First-principles data

hexagonal YScCO in P6_3mc, no. 186 by DFT-HSE06 → computed band gap 2.20 eV
BaAu in Pm-3m by DFT-HSE06 → computed band gap 0.00 eV
orthorhombic CO2 in Pbcn, no. 60 by DD-r2SCANH → computed band gap 11.87 eV
CdFeC2O6 in R-3, no spin by r2SCAN+rVV10 (remark: doubtful: the cells may be in different spin or electronic states, so their differences needn't come from the stated change) → energy relative to the ferromagnetically initialized state 827.2 meV per Fe atom
hexagonal HfSSe in P6_3mc, no. 186, +0.75% uniaxial strain along [1-100] by DD-RSH-CAM → computed minimum vertical band gap 2.292 eV
orthorhombic Cu5Si in Amm2, no. 38 by DFT-r2SCAN → computed band gap 0.00 eV
monoclinic AgSeO2F in P2_1/m, no. 11, on the lattice of NaSeO2F by DFT-r2SCAN → reciprocal of the direction-averaged inverse hole effective mass 3.207 m₀
orthorhombic AgYPo2 in Imma, no. 74 by DFT-PBEsol → ΔH_f -0.55 eV/atom